At the r²SCAN level, Mn2RuTa3 in P4/mmm shows a DOS(E_F) (with SOC) of 0.35 per eV per atom and a cohesion energy calculated with SO coupling of 6.09 eV atom⁻¹.
According to HSE06, Ge3S4Sr in Pm has a calculated band gap E_g of 1.2 eV.
At the r²SCAN level, Ag12Al6Zn in R-3 shows an ε_2^inter(0.5 eV) of 163, an ε_2^inter(0.75 eV) of 71, an ε_2^inter(1 eV) of 39, an ε_2^inter(1.25 eV) of 30, an ε_2^inter(1.5 eV) of 24 and an ε_2^inter(2 eV) of 17.
At the HSE06 level, Cs2PdBr3Cl in Amm2 shows a calculated E_g^dir of 2.86 eV, a calculated band gap with SOC of 2.76 eV and a calculated smallest direct gap including spin–orbit coupling (SOC) of 2.76 eV.
According to r²SCAN, SrNiSi in Pnma has a Fermi-level density of states of 0.52 per eV per atom.
At the r²SCAN level, PdRhV2 in P4/mmm shows a shear modulus of 97.4 GPa, a Young's modulus (Y) of 250 GPa, a negative ratio of transverse to axial strain of 0.29, a mass density of 9.33 g/cm³, an incompressibility K of 194 GPa and an A_U of 1.1.
According to r²SCAN, CuZn11Zr in C2/m has a magnitude of the Cu quadrupole coupling constant of 6.22 MHz and a Cu NQR frequency ν_NQR (highest line) of 3.25 MHz.
According to r2SCAN+rVV10 shifted to the HSE06 gap, B2O6TiTl2 in R-3m has a direct-transition absorption onset at α = 1 × 10⁴ cm⁻¹ of 4.37 eV, a calculated optical absorption onset relative to E_g of 0.61 eV, a direct-transition absorption onset at α = 10 × 10⁴ cm⁻¹ of 4.46 eV, a direct absorption coefficient at 589 nm of 0.00 per μm and a theoretical maximum power conversion efficiency of a 0.5 μm thick solar cell from direct absorption of 0.0 %.
According to r2SCAN+rVV10 shifted to the HSE06 gap, C7H13N3O3 in P21 has a refractive index n (λ → ∞) of 1.66, an electronic dielectric constant of 2.76, an index of refraction n for 589 nm light of 1.69, a Δn(λ → ∞) of 0.287, a birefringence at 589 nm of 0.324 and an Abbe no. of 31.
At the r2SCAN+U level, NiSeO3·2H2O in P21/c shows a V_zz at the Ni nucleus of -2.80 ×10²¹ V/m², a (V_xx − V_yy)/V_zz at the Ni site of 0.58, a magnitude of the Ni quadrupole coupling constant of 11.0 MHz, a Ni NQR frequency ν_NQR (highest line) of 5.79 MHz, a V_zz at the Se nucleus of -35.4 ×10²¹ V/m² and a (V_xx − V_yy)/V_zz at the Se site of 0.09.
According to r²SCAN, Al4Fe8Y in I4/mmm has an enthalpy of formation of -0.2 eV atom⁻¹.
At the r²SCAN level, N3OSc4 in Pm-3m shows a real part of the dielectric function at 633 nm of 1.2 and an absorptive part ε_2 of the complex permittivity for 633 nm light of 0.67.
At the r2SCAN+rVV10 shifted to the HSE06 gap level, C8H6F3IO6S in P-1 shows a direct-transition absorption onset at α = 1 × 10⁴ cm⁻¹ of 4.35 eV, a calculated optical absorption onset relative to E_g of 0.02 eV, a direct-transition absorption onset at α = 10 × 10⁴ cm⁻¹ of 4.45 eV, a direct absorption coefficient at 589 nm of 0.00 per μm and a theoretical maximum power conversion efficiency of a 0.5 μm thick solar cell from direct absorption of 0.0 %.
According to r2SCAN+rVV10 shifted to the HSE06 gap, AgCl4K2Na in Imma has a refractive index n (λ → ∞) of 1.66, an electronic dielectric constant of 2.77, an index of refraction n for 589 nm light of 1.69, a Δn(λ → ∞) of 0.012, a birefringence at 589 nm of 0.014 and an Abbe no. of 45.
At the r2SCAN+rVV10 shifted to the HSE06 gap level, C20H14N2 in P-1 shows a refractive index n (λ → ∞) of 1.89, an electronic dielectric constant of 3.57, an index of refraction n for 589 nm light of 1.97, a Δn(λ → ∞) of 0.673, a birefringence at 589 nm of 0.801 and an Abbe no. of 13.
According to r2SCAN+rVV10, K2PtSe2 in Immm has an elastic modulus c44 of 15.8 GPa, an elastic modulus c55 of 9.9 GPa and an elastic modulus c66 of 24.1 GPa.